Simulation summary

According to DFT (PBE), Zn2CoGaN (P4/mmm) has a volume of 13.4 Å³ per atom.
At the DFT (PBEsol) level, Ta2WSi6 (C222) shows a volume of 14.0 Å³ per atom.